DFT (r2SCAN) predicts that an O atom (neighbours Ga at 1.82 Å (which has 4 O), Ga at 1.91 Å (4 O), Zn at 1.99 Å (4 O); 3.55 Å from the defect) at interstitial H (charge -1; as H on metal; nearest metals Ga at 1.7 Å, In at 1.9 Å, Zn at 2.8 Å, Zn at 2.9 Å and Zn at 3.2 Å) in a-InGaZnO (In:Ga:Zn = 1:1:2) (remark: not checked against measurements; a learned potential made the glass; usually not the lowest form at this charge; without the cell's charged background, about 0.2 eV higher per unit of positive charge; with the core hole its sign may differ) has an initial-state O 1s binding energy relative to the average for oxygen in the defect-free film of 0.13 eV and an initial-state contribution to the O 1s binding energy shift, referenced to the same atom with no defect present of -0.57 eV.
r2SCAN+rVV10 gives Ge(100)-(2×1) with one SH and one H on each dimer (SH all on the same side of the row) and adsorbed O3 (coverage 0.78 per nm², reacted: split into O2 (on Ge) and O (on Ge), 1 O-O bond opened) (remark: not checked against measurements; other products may be lower) a reactive adsorption energy from the gas (negative if exothermic) of -5.80 eV.
DFT (r2SCAN) gives the V_Ru–Br complex in Ru2Al3 (space group I4/mmm) (remark: not checked against measurements; the small cell strains the interstitial, raising its energy) a common logarithm of the vacancy content per matrix atom that puts half of the Br in Br–vacancy complexes at 100 °C of -61.3, a common logarithm of the vacancy content per matrix atom that puts half of the Br in Br–vacancy complexes at 400 °C of -34.3 and a common logarithm of the vacancy content per matrix atom that puts half of the Br in Br–vacancy complexes at 800 °C of -21.7.
DD-RSH-CAM predicts that Pt on Zn's site in Zn4SeS3 (space group P-43m) (an ordered alloy) has a Pt–S nearest-neighbour bond length for charge +2 of 2.28 angstrom, an off-center displacement of Pt (charge state +2) of 0.35 angstrom, a Pt–S nearest-neighbour bond length for charge +1 of 2.34 angstrom, an off-center displacement of Pt (charge state +1) of 0.03 angstrom, a Pt–S nearest-neighbour bond length for charge 0 of 2.35 angstrom and an off-center displacement of Pt (charge state 0) of 0.32 angstrom.
DFT-PBEsol gives a cobalt adatom on titanium (0001) (remark: the same calculation in r2SCAN+rVV10 missed its lab check on barriers; the adatom is metastable, as it's lower once it enters or rearranges the surface; the program warned about an electronic state; functionals disagree on its spin) an energy barrier for the exchange mechanism with a surface atom of 0.989 eV.
r2SCAN+rVV10//rev-vdW-DF2 predicts that NH3(ads) → NH2(ads) + H(ads) on acetylacetonate-covered Rh(211) (1.7 ligands/nm²) (1.78 nm² cell, acac: acetylacetonate) (remark: the same calculation in rev-vdW-DF2 missed its lab check on clean surfaces' barriers; any barrier to entering the layer is left out; the slab's lower magnetic state isn't used) has a transition-state energy relative to the gas-phase reactant of -0.38 eV.
TASK predicts that an O vacancy near the interface of SiO2 on Si3N4 (model 2) (2-coordinated site (all Si) in amorphous SiO2, 3.2 Å away from interface 1) (remark: one site in one model; the same calculation in HSE06 missed its lab check) has a (0/-1) charge transition level above the VBM of amorphous Si3N4 of 3.93 eV.
PBEsol on r2SCAN+rVV10 geometries predicts that Ba-doped Sr4Ti3O10 (Ruddlesden-Popper phase, 4 Sr replaced per 2 formula units) (lowest arrangement found, stress-free, space group Fmm2, the ideal Ruddlesden-Popper cell's axes a ≤ b) (remark: this method missed its lab check) has an optical relative permittivity parallel to a of 5.80, an ε^∞_bb of 5.80 and an optical permittivity ε_∞ along c of 5.60.
DFT (r2SCAN) gives Ru (space group Fm-3m) (strained along the (111) plane normal, no lateral cell relaxation) (remark: run without spin, though a magnetic state lies lower at the highest stress) a lowest normal-mode frequency of a small supercell at tensile strain ε = 3% (centre-of-mass translations omitted, negative for an unstable mode) of 0.51 THz.
PBEsol + non-self-consistent spin-orbit coupling on rescaled r2SCAN geometries predicts that a free-standing 1.3 nm thick (0001) film of TaN (space group P-6m2) (9 atomic layers, both faces Ta-terminated, with 6.7 H atoms/nm² adsorbed in an ordered layer on the top face, 300 K, current along [1-100]) (remark: not checked against measurements; a slightly lower magnetic state may exist) has a ballistic conductance divided by width (G_b/W) of 5.09 G₀/nm, a ballistic electrical conductance divided by cross-section area of 0.305 ×10¹⁵ S/m², a ballistic G/A as a fraction of the bulk value of 16.1 and a ratio of electrical conductivity to that of the bulk for a common constant relaxation time of 15.1.
hybrid DFT (HSE06) predicts that a Be-on-Al substitution (Be_{Al}) in wurtzite AlN (space group P63mc) (total magnetic moment 1 μB for q = 0 and 0 μB for q = -1) (remark: from an extrapolated curve; such barriers missed their lab check, and real ones can be far lower) has an E_b,p (classical, CC diagram, q = -1 before capture) of 0.00 eV and a Marcus barrier for valence-band hole capture by the -1 charge state of 0.01 eV.
HSE06 on r2SCAN geometries predicts that an O atom (bonded to 4 In; 3.09 Å from the defect) at an O vacancy (charge 0; the missing O was bonded to 3 In and 1 Zn; nearest metals In at 1.7 Å, Zn at 1.9 Å, In at 2.5 Å, In at 2.6 Å and In at 3.2 Å) in amorphous In-Ga-Zn oxide (In:Ga:Zn = 2:1:3) (remark: such values missed their lab check; a learned potential made the glass; includes a lasting rearrangement of the glass) has a ¹⁷O quadrupolar coupling constant C_Q of -1.45 MHz.